DFT results

formula & system & functional & remark & O 1s BE (vs. E_vac of the adsorbate-free surface, one-point calibration to experiment) [eV] \\
\hline
hydrogen-passivated Si(100)-2×1 surface with a single H on every dimer atom & O atom (in C5H7CuO2; bonded to C and Cu; one of 2 alike) of the adsorbed product of the step Si-H* + Cu(acac)2 → Si-Cu(acac)* + Hacac, θ = 0.85 nm⁻² & PBEsol ΔSCF on r²SCAN+rVV10 geometries & its lab check passed, but had no case like this; the product may have lower forms & 535.87 \\